First-principles data

A Co-on-Fe substitution (Co_Fe) (next to 4 Fe, 2 Ni, 2 Pd and 4 Pt) in NiPdPtFe3 [Amm2] (1 out of 18) was studied in PBEsol, where its DOS within ~0.4 eV of EF equals 0.749 states/eV per atom, its DOS spin polarization near EF equals -42.49 %, its net spin magnetic moment per cell equals 57.53 Bohr magnetons and its maximum spin magnetic moment on a single atom equals 2.875 Bohr magnetons.

Within r²SCAN+rVV10, a Li-on-Cd substitution (Li_Cd) in CdB4Sn [Pmmm] (1 out of 4) is found to have a DOS within ~0.4 eV of EF of 0.248 states/eV per atom.

A neutral Se monovacancy (V_Se) (site 1 of 2) in Pt3S2Se4 [C2/m] (27 atoms/cell) was studied in PBE+D3(BJ), where its DOS within ~0.4 eV of EF equals 0.302 states/eV per atom.

A neutral Mo monovacancy (V_Mo) in MoHfN2 [P-6m2] (32 atoms/cell) was studied in PBEsol, where its DOS within ~0.4 eV of EF equals 0.446 states/eV per atom.

Within r2SCAN, an I-on-Se substitution (I_Se) (next to 3 Hf) in ZrHfSe2Te2 [P3m1] (1 out of 8) (remark: doubtful) is found to have a DOS within ~0.4 eV of EF of 0.217 states/eV per atom.

Within PBEsol, NbZrTiN3 [Fmm2] is found to have a DOS within ~0.4 eV of EF of 0.432 states/eV per atom.

ZrCl3 [P6_3/mcm] was studied in r²SCAN+D3(BJ) (remark: doubtful), where its DOS within ~0.4 eV of EF equals 0.214 states/eV per atom.

A neutral C monovacancy (V_C) (site 3 of 3) in TaC [P6_3mc] (36 atoms/cell) was studied in PBE, where its DOS within ~0.4 eV of EF equals 0.429 states/eV per atom.